First-principles data

r2SCAN+rVV10 run on α-cristobalite SiO2(101) with single silanols (one OH per surface Si) at 4.9 per nm², reaction O-Hf(NEtMe)3* + MeOH → O-Hf(NEtMe)2(OMe)* + HNEtMe (co-reactant's ligand exchange; following O-H* + Hf(NEtMe)4 → O-Hf(NEtMe)3* + HNEtMe; the grafted Hf is bonded to one O and one OH of the surface), 1.63 nm² cell finished: lower bound on the transition state's imaginary frequency = 571 cm-1
r2SCAN+rVV10 run on Cl-terminated Si(100)-(2×1) (one Cl per dimer atom), etch step (*O)(*Si)(*SiCl)SiCl + Cl2(g) → (*O)(*Si)SiCl2 + *SiCl2 (Cl2 breaking the Si-Si dimer bond; O inserted in one of its back bonds), 1.18 nm² cell (remark: so low a frequency is only rough) finished: lower bound on the transition state's imaginary frequency = 90 cm-1
r2SCAN+rVV10 run on a-TiO2 with an OH site density of 4.1 sites/nm², reaction O-H* + Hf(MeCp)2Me2 → O-Hf(MeCp)Me2* + MeCpH (Hf(MeCp)2Me2 = dimethylbis(methylcyclopentadienyl)hafnium), 1.46 nm² cell (remark: one patch of a glass that a learned potential made) finished: lower bound on the transition state's imaginary frequency = 1045 cm-1
r2SCAN+rVV10 run on Cu2O(100) with bridging OH at an areal density of 5.6/nm², standing in for copper's native oxide, reaction Ru(EtCp)(NC4H4) → Ru(NC4H4)* + EtCp* (Ru(EtCp)(NC4H4) = (ethylcyclopentadienyl)(pyrrolyl)ruthenium), 1.43 nm² cell finished: lower bound on the transition state's imaginary frequency = 101 cm-1
r2SCAN+rVV10 run on fluorinated monoclinic ZrO2(-111), with 18.0 F per nm², etch step *ZrF5 + HF(g) → *ZrF5-F + H (on 1 O) (HF splitting its H-F bond), 1.33 nm² cell (remark: the surface is metastable, as it has a lower form; so low a frequency is only rough) finished: lower bound on the transition state's imaginary frequency = 55 cm-1
r2SCAN+rVV10 run on Si0.5Ge0.5(100)-(2×1), with one H on each dimer atom, etch step (*Si)Ge(OH)3 + H2O(g) → *SiH + Ge(OH)4(g) (H2O breaking the last Ge-Si back bond; once the site has reacted with 2 H2O), at the Ge that starts bonded to O at 1.78, O at 1.79, O at 1.80 and Si at 2.39 Å, whose 2.39 Å bond breaks, 1.22 nm² cell (remark: one random arrangement of the alloy; the saddle covers only part of the step; so low a frequency is only rough) finished: lower bound on the transition state's imaginary frequency = 59 cm-1
r2SCAN+rVV10 run on bare W(110), reaction C3H9Si* + H2O → C3H10Si + OH* at a full inhibitor layer of chlorotrimethylsilane (bound by SiMe3Cl → SiC3H9* + Cl*; 2.0 per nm²), 1.48 nm² cell finished: lower bound on the transition state's imaginary frequency = 1348 cm-1, zero-point correction to the transition-state energy (relative to the separated reactants) = -0.09 eV
r2SCAN+rVV10 run on (0001)-oriented β-Si3N4 capped with Cl and NH at respective areal densities of 6.0 and 6.0 per nm², etch step (*N)2(*NH)SiCl + HF(g) + NH3(g) → (*N)2(*NH)SiF + HCl(g) + NH3(g) (HF replacing Cl, with NH3 as the proton's relay), 1.50 nm² cell (remark: the saddle covers only a later part of the step; so low a frequency is only rough) finished: lower bound on the transition state's imaginary frequency = 92 cm-1
r2SCAN+rVV10 run on H-covered Si(001)-2×1, with one C atom just under the site, reaction Si2H6(g) + H* → SiH3* + SiH4(g) (exchange with a surface group; the molecule's Si atom gives one of its own H atoms to the leaving group, and takes the surface's) at a surface Si atom, 2.36 nm² cell finished: lower bound on the transition state's imaginary frequency = 78 cm-1
r2SCAN+rVV10 run on H/Ge(111) at a coverage of one H on every top-layer Ge atom, etch step (*Ge)3GeH + H2O(g) + H2O(g) → (*Ge)3Ge(OH) + H2(g) + H2O(g) (H2O replacing H, with a second H2O as the proton's relay), 1.25 nm² cell finished: lower bound on the transition state's imaginary frequency = 1186 cm-1
r2SCAN+rVV10 run on amorphous WO3 slab with a surface OH density of 4.1 per nm², modeling the native oxide on tungsten, reaction O-H* + Ru(acac)3 → O-Ru(acac)2* + Hacac (Ru(acac)3 = tris(acetylacetonato)ruthenium), 1.46 nm² cell (remark: an unconfirmed saddle; one patch of a glass that a learned potential made) finished: lower bound on the transition state's imaginary frequency = 55 cm-1, zero-point correction to the transition-state energy (relative to the separated reactants) = 0.09 eV
r2SCAN+rVV10 run on clean GaN(10-10) surface, etch step (*Cl)2(*N)GaCl → the surface without it + GaCl3(g) (GaCl3 leaving; once the site has reacted with 3 Cl2), 0.99 nm² cell (remark: it's only for a move to another site; the saddle may be that of another motion; so low a frequency is only rough) finished: lower bound on the transition state's imaginary frequency = 38 cm-1